Computed values

PBEsol predicts that Pb3Mg5S8 (P3m1) has a mean atomic volume of 26.3 Å^3/atom.
HSE06+D3 gives C20Cl14N4 (P-1) (at 3 GPa) an a of 7.526 angstrom, a cell length b of 8.101 angstrom, a unit-cell parameter c of 10.92 angstrom, a density of 2.313 g cm⁻³, a mean NN distance of 1.481 angstrom and a d_avg (Cl site to first-shell neighbours) of 1.681 angstrom.
PBEsol gives ZrNbPd₂Si₄ (Pm, No. 6) a density of states N(E) averaged over approximately EF ± 0.2 eV of 0.395 states/eV per atom.
SevenNet-0 (machine-learned potential) gives BAl₃As₂P₂ (Pm, No. 6) a mean atomic volume of 19.4 Å^3/atom.
PET-MAD-S 1.6 (machine-learned potential) predicts that Ga₆AlN₆As (R3m, No. 160) (under 2 GPa) has a mean atomic volume of 12.3 Å^3/atom.
rVV10 gives C₅H₈F₄N₂O (C2/c, No. 15) (under 1 GPa) a lowest optical-branch frequency at the BZ center (negative for an imaginary mode) of 44.64 cm-1.
SevenNet-l3i5 (machine-learned potential) predicts that CaLaCd (I4mm, No. 107) (remark: doubtful: it relaxed to a cell whose proportions differ from the given one's by over 8%) has an elastic stiffness constant C44 of 18.96 GPa, a VRH Poisson's ratio of 0.317, a longitudinal sound velocity vl (polycrystalline) of 3.127 km s⁻¹, a transverse wave speed cT in a polycrystalline solid of 1.619 km s⁻¹ and a θD from elastic constants of 168.4 K.
r²SCAN predicts that PtPd₄Zn₅ (P4/mmm, No. 123) has a mean atomic volume of 14.0 Å^3/atom.
BEEF-vdW gives PbSi₄C (P3m1, No. 156) a density of states N(E) averaged over approximately EF ± 0.4 eV of 0.172 states/eV per atom.
PBEsol gives PuRh₂Si₂ (I4/mmm, No. 139) (remark: not the ground state) a mean atomic volume of 16.0 Å^3/atom.
PBEsol+U predicts that KLaTi2O6 (Amm2) (started as Cm) has an energy relative to the Amm2 phase of 0.00 meV atom⁻¹.
SOGGA gives Ti₅Se₄ (I4/m, No. 87) (under 7.5 GPa) a mean atomic volume of 16.2 Å^3/atom.